DFT results

## tetragonal HfZrO4 (space group I4_1/a)
vdW-DF-cx results
remark: doubtful: it includes the strain energy of another functional's geometry
enthalpy of formation: -3.67 eV per atom

## W4SeTe7 (space group P3m1)
LDA results
enthalpy of formation: -0.17 eV per atom

## orthorhombic SnSO5 (space group Pnma)
GGA-PBE results
enthalpy of formation: -1.23 eV per atom

## tetragonal CsRbCa2Cl6 (space group P4/mmm)
GGA-PBE results
remark: doubtful: it includes the strain energy of another functional's geometry
enthalpy of formation: -2.29 eV per atom